Simulation summary

We ran optB88-vdW//rev-vdW-DF2 on the elementary reaction SiH3Cl* → SiH2Cl* + H* on the Si-terminated (111) surface of C54-phase TiSi2 at a preadsorbed I coverage of 5.9 nm⁻² (slab area 1.36 × 10⁻¹⁴ cm² per cell) (remark: not checked against measurements; the surface itself rearranges; the layer has a lower arrangement that the search missed) and found that its ΔE of reaction with adsorbates at infinite separation is 0.18 eV. When the V_Ru–Br complex in AlRu (No. 221) (Br coordinated by 8 Al and 6 Ru) is calculated with DFT-r2SCAN (remark: rough, from a coarse k-mesh), the Ω_rel is 9.6 Å^3. We ran r2SCAN on HSE06 geometries on Ir on the Al site in wurtzite AlN (charge -2, spin 1, about C3v symmetry, nucleus: N with 3 Al at 1.82 to 1.83 Å and 1 Ir at 2.25 Å, 2.25 Å from the atom with the most spin, mean of 3 alike) (remark: in a test radical the isotropic part was over 25% off the all-electron value) and found that its isotropic hyperfine parameter A_iso of ¹⁴N is 9.78 MHz and its ¹⁴N dipolar HFCC A_dip (A∥ = A_iso + 2A_dip) is 2.08 MHz. When the reaction O-H* + HfCl4 → O-HfCl3* + HCl (first ligand exchange) on hydroxylated m-HfO2(-111) slab carrying 2.3 terminal OH, 2.3 bridging OH and 2.3 H2O per square nanometre (simulation box cross-sectional area: 1.31 nm2) is calculated with HSE06-D3(BJ)//r2SCAN+rVV10 (remark: r2SCAN+rVV10 missed its lab check on barriers; a higher saddle may lie on the way; other bonds change too; the path ends above the lowest product, and the step's own rise may be far lower; the products lie above the transition state; the saddle covers only part of the step; the saddle may be that of another motion), the largest energy rise from any state to any later state along the reaction coordinate, including product desorption is 2.03 eV. We ran ωB97M-V/SMD//B3LYP-D4 on the solution-phase reaction Br2 + AlCl2(PH2)(H2O) → PH2Br + AlBrCl2(H2O) (solvent: water) (undissociated species, c = 1 mol/L, pure H2O as implicit solvent only) (remark: checked against only a few measurements) and found that its free-energy change ΔG from reactants to products at 25 °C is -231.1 kJ mol⁻¹ and its E_el(products) − E_el(reactants) is -230.7 kJ mol⁻¹. We ran RPBE//r2SCAN+rVV10 on the reaction H(g) + CH3* → CH4(g) (abstraction by a radical) at a surface Si atom on otherwise H-passivated 4H-SiC(11-20) (next to an H-covered C atom, in-plane cell area 1.07 nm²) (remark: not checked against measurements) and found that its energy of adsorption before reaction, with negative values for bound states is 0.04 eV, its E_rxn with the gaseous product still adsorbed, relative to the separated reactants is -1.45 eV and its ΔE_des of the gaseous product is -0.07 eV. When polar orthorhombic (Pca21) Hf0.75Zr0.25O2 with Sr on 3.12% of the cation sites and compensating vacancies on 1.56% of the O sites (stress-free, one quasi-random Hf23Zr8SrO63 cell, lowest unconstrained path found for polarization reversal in 32 formula units) is calculated with HSE06 on r2SCAN+rVV10 geometries, the theoretical E_g (at the transition state) is 5.29 eV. We ran r2SCAN+rVV10 on the etch step (*O)Si(OH)3 + H2O(g) → *OH + Si(OH)4(g) (H2O breaking the last Si-O back bond; once the site has reacted with 2 H2O) on amorphous Si2N2O with 1.7 NH2, 3.4 OH and 3.4 NH per nm² (at the Si that starts bonded to O at 1.62, O at 1.62, O at 1.63 and O at 1.63 Å, whose 1.62 Å bond breaks, 1.18 nm² cell) (remark: not checked against measurements; its edge-sharing tetrahedra may be unusually reactive; one patch of a glass that a learned potential made; one site of one small amorphous model; the surface is metastable, as it has a lower form) and found that its overall reaction energy (isolated reactants to isolated products) is 0.89 eV, its energy of reaction from infinitely separated reactants to surface-bound products prior to desorption is -0.21 eV and its E_des of the gaseous product is 1.10 eV.